Simulation summary

formula & symmetry & method & magnetic moment per atom [μB per atom] \\
\hline
LuNiB$_{4}$ & Cmmm & r2SCAN & 0.0 \\